Formula & Space group & Case & Method & Result \\
\hline
Cr & Pm-3n & Y substituting for Cr (12-fold site), 1 in 32 & revTPSS & density of states within about 0.4 eV of the Fermi level 0.958 states/eV per atom \\
Pb3Se2Te & P-3m1 & (10-10) surface, 11.4 Å film & r²SCAN+rVV10 & surface energy 0.53 J/m² \\